Simulation summary

| Crystal | Space group | System | Method | Remark | Calculated Eg [eV] |
|---|---|---|---|---|---|
| ordered In0.75Al0.25Sb0.5P0.5 | No. 38 | lattice parameters set to In3AlAs2P2 values | DFT (PBE) | - | 0.27 |
| Pb2ZrTiO6 | Pmm2 | +2.25% biaxial strain in the (010) plane, other dimensions held | PBE0 | - | 4.07 |
| PdAuSn2 | P-3m1 | -1.5% uniaxial strain along [0001] | WC | - | 0.00 |
| BaMgFeH6 | F-43m | - | DFT (PBE) | - | 1.41 |
| ordered ZrS0.5SeTe0.5 | No. 156 | uniaxial strain ∥ [1-100]: +1% | DFT (PBEsol) | - | 0.00 |
| Ga6P5As | No. 156 | +1% (0001) biaxial strain | HSE06@PBE | - | 1.51 |
| In2AlN3 | Immm | on the lattice of Sc2AlN3 | hybrid DFT (HSE06) | - | 2.74 |
| MnNBr | No. 187 | - | hybrid DFT (HSE06) | not the ground state | 1.92 |